First-principles data

Task: estimate the PET-OMat-S (machine-learned potential) result for Mo3Ir2Ni (space group P-6m2).
Answer: minimum optical phonon frequency ω_min at the Γ point (imaginary modes negative) 62.61 cm-1

Task: estimate the MACE-MPA-0 (machine-learned potential) result for In3Al4P4As3 (space group R3m).
Answer: minimum optical phonon frequency ω_min at the Γ point (imaginary modes negative) 31.18 cm-1

Task: estimate the DFT-LDA result for NiCo6In (space group P4/mmm).
Answer: minimum optical phonon frequency ω_min at the Γ point (imaginary modes negative) 98.19 cm-1

Task: estimate the SevenNet-l3i5 (machine-learned potential) result for BaRhRuSn2 (space group P4/nmm).
Answer: minimum optical phonon frequency ω_min at the Γ point (imaginary modes negative) 27.60 cm-1

Task: estimate the MACE-MPA-0 (machine-learned potential) result for Fe3Cu2 (space group P-3m1).
Answer: minimum optical phonon frequency ω_min at the Γ point (imaginary modes negative) 27.21 cm-1

Task: estimate the rVV10 result for V2ReS6 (space group Cm).
Answer: minimum optical phonon frequency ω_min at the Γ point (imaginary modes negative) 157.4 cm-1

Q: What does r2SCAN meta-GGA give for Co2Al3 (space group P-3m1)?
A: The minimum optical phonon frequency ω_min at the Γ point (imaginary modes negative) is 207.7 cm-1.

Q: What does DFT (PBEsol) give for HgSiSe (space group P3m1)?
A: The minimum optical phonon frequency ω_min at the Γ point (imaginary modes negative) is 75.85 cm-1.

Q: What does PET-OMat-S (machine-learned potential) give for Cu3Se2 (space group Cmcm)?
A: The minimum optical phonon frequency ω_min at the Γ point (imaginary modes negative) is -89.65 cm-1.

Q: What does SevenNet-0 (machine-learned potential) give for Pd6InGe (space group Fmmm)?
A: The minimum optical phonon frequency ω_min at the Γ point (imaginary modes negative) is -30.09 cm-1.

Q: What does MACE-MPA-0 (machine-learned potential) give for Mn5Fe (space group Amm2)?
A: The minimum optical phonon frequency ω_min at the Γ point (imaginary modes negative) is 106.5 cm-1.

Task: estimate the PET-MAD-S 1.6 (machine-learned potential) result for In2PAs (space group Pm).
Answer: minimum optical phonon frequency ω_min at the Γ point (imaginary modes negative) 42.92 cm-1

Task: estimate the Stillinger-Weber (force field) result for Hg2Cd5S4Se3 (space group R3m).
Answer: minimum optical phonon frequency ω_min at the Γ point (imaginary modes negative) 28.73 cm-1

Task: estimate the r²SCAN+rVV10 result for 2H-CdI2 (space group P-3m1).
Answer: minimum optical phonon frequency ω_min at the Γ point (imaginary modes negative) 57.61 cm-1

Q: What does r²SCAN+D3(BJ)-ATM give for calcium pyroantimonate (Ca2Sb2O7) (space group P21)?
A: The minimum optical phonon frequency ω_min at the Γ point (imaginary modes negative) is 54.58 cm-1.

Task: estimate the DFT (PBEsol) result for AlSnO3 (space group P-31m).
Answer: minimum optical phonon frequency ω_min at the Γ point (imaginary modes negative) 134.6 cm-1, mean high-frequency relative permittivity 4.094 and directionally averaged long-wavelength refractive index 2.023